DFT results

Calculations on BaAgAuS2 (space group Cmme) with HSE yield a calculated bandgap energy of 1.59 eV.

Calculations on MgMo2O4 (space group Fd-3m) (at 3 GPa) with MS-PBEl yield a calculated bandgap energy of 0.00 eV.

With PBEsol+DMFT, we obtain for Mo₂S₇SeW₂ (space group P3m1) (+0.75% biaxial strain in the (0001) plane) a calculated bandgap energy of 0.46 eV.

Calculations on GeHfO₈Sn₂ (space group P2/m) with HSE yield a calculated bandgap energy of 3.48 eV.

Calculations on CdSTe₃Zn₃ (space group R3m) with HSE yield a calculated bandgap energy of 1.77 eV.

With DD-RSH-CAM, we obtain for BaCaAg2Te2F2 (space group P4mm) (at 2 GPa) a calculated bandgap energy of 2.78 eV.

With MS-B86bl, we obtain for Ca2Al2O5 (space group Ima2) a calculated bandgap energy of 3.95 eV.

With HSE, we obtain for CN₃V₂W₂ (space group Pm) (on the lattice of Nb2V2CN3) a calculated bandgap energy of 0.00 eV.

With LDA, we obtain for AgO₄TaTl₂ (space group Cm) (on the lattice of KTl2TaO4) a calculated bandgap energy of 2.55 eV.

Calculations on AlAs₇Ga₇P (space group R3m) with r2SCANh+SOC yield a calculated bandgap energy of 1.56 eV.

With HSE, we obtain for Hg4SSe3 (space group Cm) (on the lattice of Cd4SSe3) a calculated bandgap energy of 0.00 eV.

With WC, we obtain for silicon tetrafluoride (SiF₄) (space group I-43m) a calculated bandgap energy of 8.05 eV.

With HSE, we obtain for Ru2AlSi (space group Fm-3m) (-0.5% uniaxial strain along [110]) a calculated bandgap energy of 0.00 eV.

Calculations on SrCu2S2 (space group I4/mmm) with HSE yield a calculated bandgap energy of 2.20 eV.

Calculations on RbGaC2O6 (space group R-3) (on the lattice of RbAlC2O6) with HSE yield a calculated bandgap energy of 5.96 eV.

Calculations on zirconium monoxide (ZrO) (space group P4/nmm) with r²SCAN yield a calculated bandgap energy of 0.00 eV.

Calculations on Al₃ZnZr₂ (space group P6₃/mmc) with LDA yield a calculated bandgap energy of 0.00 eV.

Calculations on BiNbO₆Pb₂ (space group R3) (on the lattice of Sn2BiNbO6) with N12-SX yield a calculated bandgap energy of 3.27 eV.

With optB88-vdW, we obtain for AgAl (space group P4/nmm) a calculated bandgap energy of 0.00 eV.

With HSE, we obtain for LaBiAl2O6 (space group Imm2) (-3% uniaxial strain along [100]) a calculated bandgap energy of 4.74 eV.

With GGA-PBEsol, we obtain for Mn₂Ti (space group I4/mmm) a calculated bandgap energy of 0.00 eV.

With HSE, we obtain for Ga5Al2P3Sb4 (space group R3m) (at 4.5 GPa) a calculated bandgap energy of 0.26 eV.

Calculations on AlN₆Sc₅ (space group Pmmm) with DD-RSH-CAM yield a calculated bandgap energy of 1.36 eV.

Calculations on As₂Cd₂CsK (space group P-3m1) with r²SCAN yield a calculated bandgap energy of 0.21 eV.

With LDA, we obtain for AlCuHf₂ (space group Pmmm) a calculated bandgap energy of 0.00 eV.

Calculations on HfPb₂Se₆Ti (space group P-1) with HSE yield a calculated bandgap energy of 0.60 eV.

With DD-RSH-CAM, we obtain for GeRb₂S₄Zn (space group I-42m) (on the lattice of Rb2ZnGeSe4) a calculated bandgap energy of 4.57 eV.

With SCAN+rVV10, we obtain for PtSiTi (space group F-43m) (at 4 GPa) a calculated bandgap energy of 1.18 eV.

With GGA-PBEsol, we obtain for LaOsSi₃ (space group I4mm) (-1% biaxial strain in the (001) plane) a calculated bandgap energy of 0.00 eV.

With HSE, we obtain for As₂CsMg₂Rb (space group P4mm) (on the lattice of CsRbMg2P2) a calculated bandgap energy of 2.06 eV.

With HSE, we obtain for Cs2NaIrCl6 (space group Fm-3m) a calculated bandgap energy of 3.11 eV.

With GGA-PBEsol, we obtain for N₂TaZn (space group I4₁/amd) a calculated bandgap energy of 0.00 eV.